First-principles data

According to hybrid DFT (HSE06), CaBAsO5 (space group No. 144) has a calculated electronic band gap of 5.72 eV.
According to at 1064 nm, r2SCAN carried to HSE06's gap by Miller's rule, low-cristobalite GaPO4 has a maximum SHG coefficient d for parallel pump and harmonic polarizations at 1064 nm of 0.63 pm/V, an orientationally averaged second-order non-linear coefficient d for a 1064 nm pump of 0.46 pm/V, a phase-matched second-harmonic figure of merit d_eff²/n³ at a fundamental wavelength of 1064 nm of 0.00 pm²/V² and an effective nonlinear coefficient d_eff at 1064 nm in the optimum phase-matching direction of 0.00 pm/V.